First-principles data

Compound; Space group; Case; Theory; Result
Fe2Pt; P-3m1; at 20 GPa; BEEF-vdW; "density of states within about 0.2 eV of the Fermi energy 1.158 states/eV per atom; spin polarisation in the vicinity of the Fermi level -78.25 %; largest atomic spin magnetic moment 2.787 μ_B"
cubic YPtAu₄; F4̄3m, cubic; -; DFT-LDA; density of states within about 0.2 eV of the Fermi energy 0.521 states/eV per atom